Simulation summary

formula  space group  system  functional  remark  result
Ti-site-substituted BaTiO3 in the perovskite structure (4 Hf per 8 f.u.)  -  one quasi-random cell, stress-free, space group Cc, pseudocubic axes a ≤ b ≤ c  LDA  not checked against measurements; the cell is polar, so this may be a frozen ferroelectric's response; includes local shifts around the defects  polarization estimated from nominal ionic charges 10.4 μC/cm2
AlSc  Pm-3m  randomly placed Sc vacancies, 6.1 per 100 lattice sites, or 12% of the Sc sites  LDA on PBEsol geometries  -  density of states at the Fermi level 0.55 states/(eV atom)
Ti(NH)F4(ads) → Ti(NH)F3(ads) + F(ads) on TiN(100)  -  -  non-spin-polarized r2SCAN+rVV10//rev-vdW-DF2  the same calculation in rev-vdW-DF2 missed its lab check; these minima needn't be the lowest  forward E_b with the local minimum just ahead of the TS on the path as initial state 1.334 eV; E_a,rev from the local minimum directly following the TS 0.793 eV
alpha-Al2O3  -  Fe substituting for Al (Fe_Al), charge 0, spin 5/2, about C3 symmetry, nucleus: Al with 6 O at 1.85 to 1.98 Å, 3.47 Å from the atom with the most spin, mean of 3 alike  DD-PBE0 on HSE06 geometries  -  net spin within the atom's Voronoi cell 0.003 electrons
Al2Cu  I4/mcm  0.2 at.% excess Al  r2SCAN + dilute-defect thermodynamics  this method missed its lab check on diffusion in compounds; a lower path may exist  apparent c-axis diffusion activation energy at 300 °C, Cu antisite–vacancy complex mechanism, formation plus migration 3.41 eV
AlN  P63mc  Zr on Al's site at the prismatic stacking fault on (11-20), with a shift of 1/2[1-101], charge +1  HSE06 on r2SCAN geometries  not checked against measurements  segregation energy at the site closest to the fault plane (negative = bound) -0.151 eV
Mo  Im-3m  Pb on Mo's site at the coherent twin boundary on (112)  PBEsol on r2SCAN geometries  not checked against measurements  segregation energy at the site closest to the fault plane (negative = bound) -0.332 eV; segregation energy at the lowest-energy site near the fault (negative = bound) -0.336 eV
H-passivated Si(110)  -  neutral Sn atom on Si's site, 1.25 nm² cell  HSE06-D3(BJ)//r2SCAN+rVV10  its k-points omit Γ, so the gap may be too wide  computed gap of the thin slab with its surface states (with Sn in the sixth atomic layer) 1.89 eV; highest occupied level of the slab (with Sn in the sixth atomic layer, relative to vacuum) -5.22 eV; lowest unoccupied level of the slab (with Sn in the sixth atomic layer, relative to vacuum) -3.33 eV
wurtzite ZnO  -  H–H complex (H_i–H_i), charge 0, atom: O with 4 Zn at 1.96 to 2.01 Å, 2.2 Å from the defect  HSE06 ΔSCF on r2SCAN geometries  such values missed their lab check  O 1s BE shift vs. pristine crystal -0.16 eV
gaseous As(vinyl)3  -  name: trivinylarsine  r2SCAN-D4//ωB97X-D3(BJ)  not checked against measurements  vertical ionization potential 8.39 eV; adiabatic ionization potential 7.64 eV
gaseous Mo(NtBu)2F2  -  name: bis(tert-butylimido)difluoromolybdenum  ωB97X-D3(BJ)  -  net atomic charge of molybdenum in the Hirshfeld scheme 0.87 e; Hirshfeld charge on each tert-butylimido ligand -0.15 e; Hirshfeld charge on each F atom -0.28 e
HfCl4 adsorbate on a clean RuAl(110) substrate  -  coverage 1.00 per nm², intact  vdW-DF2  the same calculation in r2SCAN+rVV10 missed its lab check; at best metastable, as a reacted form is lower in r2SCAN+rVV10  electronic adsorption energy ΔE_ads, exothermic negative -1.04 eV
an isolated pair of neutral P and Mo atoms  -  lowest electronic state found, relative to the separate atoms  scalar-relativistic PBE0  not checked against measurements  two-body interaction energy at 0.5 Å separation 1186.2 eV; two-body interaction energy at 0.6 Å separation 677.0 eV; two-body interaction energy at 0.7 Å separation 417.5 eV; two-body interaction energy at 0.8 Å separation 266.5 eV; two-body interaction energy at 0.9 Å separation 170.3 eV; two-body interaction energy at 1 Å separation 107.5 eV
the third transition state in the aqueous cleavage of the Ge-N bond of Ge(OH)3-NHGeH3 (a cluster model of germanium oxynitride) by acid hydrolysis with H3O⁺  -  3 further explicit waters, etchant at 1 mol/L, associative path; at this point: Ge-N breaks and 2 H transfers  ωB97M-V/SMD//B3LYP-D4  -  Ge(central)–N(leaving) Wiberg index 0.07; IAO charge on the central Ge atom 1.78 e; IAO charge q(N) of the leaving atom -0.95 e
amorphous indium gallium zinc oxide with an atomic ratio of In:Ga:Zn = 2:1:2  -  In atom (neighbours O at 2.07, 2.14, 2.15, 2.16 and 2.22 Å; nearest metal Ga at 2.93 Å; 5.01 Å from the defect) at an O vacancy (charge +1; the missing O was bonded to 3 In and 1 Zn; nearest metals In at 2.0 Å, Zn at 2.1 Å, In at 2.2 Å, In at 2.6 Å and Zn at 3.6 Å)  LAK on r2SCAN geometries  a learned potential made the glass; this form is never the stable one in HSE06  spin-up minus spin-down s-electron count in the atomic PAW sphere 0.002 electrons; α minus β p-electron population in the atom's PAW sphere 0.000 electrons; net spin of d character in the atom's projector augmented-wave sphere 0.000 electrons
aqueous equilibrium [Al(SO4)(H2O)5]⁺ + SO4²⁻ ⇌ [Al(SO4)2(H2O)4]⁻ + H2O  -  ligand, in any protonation state: sulfate  r2SCAN-D4/SMD//B3LYP-D4 with no outer waters  the same calculation in ωB97M-V/SMD missed its lab check; the method's mean absolute error on like measurements is 8.8 log units  log K for binding at 25 °C 14.6
InPdLu  P-62m  averaged over orientations, single crystal with fully diffuse surfaces  PBEsol + a Boltzmann size-effect model  not checked against measurements; its bulk resistivity comes from a calculation that missed its lab check  resistivity at 295 K for a film thickness of 5 nm 67.7 micro-ohm cm; resistivity at 295 K for a film thickness of 10 nm 56.9 micro-ohm cm; resistivity at 295 K for a film thickness of 20 nm 51.5 micro-ohm cm; resistivity at 295 K for a film thickness of 50 nm 48.5 micro-ohm cm
clean monoclinic HfO2(001)  -  ordered monolayer of the carboxylic acid C12H24O2 (R-COOH → RCOO* + H*, R = undecyl, H* on a surface anion)  rev-vdW-DF2  not checked against measurements; a small difference, which magnifies errors; at one density or more, includes a rearrangement of the surface  grafting energy per additional molecule between grafting densities of 2.53 and 3.79 nm⁻² (negative = favourable) -3.1 eV
amorphous InGaZnO4  -  Ga atom (bonded to 4 O; 3.70 Å from the defect) at interstitial H (charge -1; as H on metal; nearest metals In at 1.9 Å, In at 1.9 Å, Ga at 2.8 Å, Ga at 2.8 Å and Zn at 3.2 Å)  r²SCAN  not checked against measurements; a learned potential made the glass; usually not the lowest form at this charge; includes a lasting rearrangement of the glass; without the cell's charged background, about 0.2 eV higher per unit of positive charge; with the core hole its sign may differ  Ga 1s binding energy shift in the initial-state approximation, relative to the Ga mean in the pristine film -0.02 eV; ΔE_B(Ga 1s, initial state) with respect to the same site in the defect-free cell -0.10 eV
MgO  Fm-3m  Na substituting for Mg (Na_Mg)  DD-RSH-CAM  a lower state may be missing; the carriers may be the host's own; a charge may not be stable; a further charge may be stable; this method missed its lab check  highest stable charge state 1 e
β-Si3N4  -  C–C complex (C_Si–C_Si), charge -4, C1 but nearly Cs symmetry, local vibrational mode: the highest of 5 found about its light atoms, an asymmetric N-C-C stretch  PBEsol at r2SCAN's lattice  the structure may be metastable in r2SCAN; further local modes may be missing  ω_harm 2185 cm-1
W (110), bare  -  reaction HfCp(NMe2)3 → C11H22HfN3* + H* (by C-H scission; HfCp(NMe2)3 = (cyclopentadienyl)tris(dimethylamido)hafnium) at a full inhibitor layer of methanethiol (bound by MeSH → CH3S* + ½ H2; 8.1 per nm²), less one molecule per cell,, 1.48 nm² cell, gas at 10 Pa  transition-state theory on r2SCAN+rVV10  not checked against measurements; an unconfirmed saddle; the reference layer relaxed to a lower form; with estimated vibrations  Arrhenius activation energy E_a with the adsorbed state as initial state, T = 250 °C 2.15 eV; log10 of the attempt frequency for reaction from the adsorbed state in s⁻¹ at 250 °C 8.2; log10(k/s⁻¹) from the adsorbed state at 250 °C -12.5; log10 of the fraction of impinging molecules that react at 250 °C -25.6
As in place of one Mo atom 2.3 Å below the Mo/Si-terminated tetragonal MoSi2(110) surface  -  As relaxes off the site  rev-vdW-DF2  metastable, as a structure with a displaced host atom lies lower  vertical position of As above the clean surface's outermost atoms -1.42 Å; off-center displacement of As 0.89 Å; nearest As–Si separation 2.53 Å; nearest As–Mo separation 2.62 Å; partial charge on As from Bader analysis -0.38 e; maximal displacement magnitude among host atoms 0.74 Å
Ta(NH3)F2* → Ta(NH2)F2* + H* on the N-terminated ε-TaN(10-11) surface  -  -  rev-vdW-DF2  -  TS N···H distance (bond cleavage) 1.36 Å; ν_imag of the transition state (magnitude, slab frozen) 1349 cm-1; net Bader charge on the adsorbate in the activated complex 0.51 e; ZPE correction to the forward barrier -0.16 eV